Computed values

PBE0-D3(BJ) run on gas-phase reaction SiMe(OMe)3 → SiHMe(OMe)2 + HCHO (remark: not checked against measurements) finished: single-step enthalpy barrier at 298 K = 292.0 kJ mol⁻¹, entropy change from reactants to transition state at 298 K and 1 bar, one step = -22 J/(mol K)
r2SCAN-D4//PBE0-D3(BJ) run on the gas-phase reaction GeH3(NEt2) → GeH4 + EtN=CHMe (remark: not checked against measurements) finished: single-step enthalpy barrier at 298 K = 290.0 kJ mol⁻¹
PBE0-D3(BJ)//ωB97X-D3(BJ) run on gas-phase silyl group transfer between AlH(CH3)2 and Si2H6 producing Al(SiH3)(CH3)2 and SiH4 (remark: not checked against measurements) finished: enthalpic barrier at 298 K from infinitely separated reactants along the singlet reaction path = 43.5 kJ mol⁻¹
r2SCAN-D4//PBE0-D3(BJ) run on gas-phase reaction Si(NHtBu)4 → Si(NH2)(NHtBu)3 + Me2C=CH2 (remark: not checked against measurements) finished: single-step enthalpy barrier at 298 K = 267.7 kJ mol⁻¹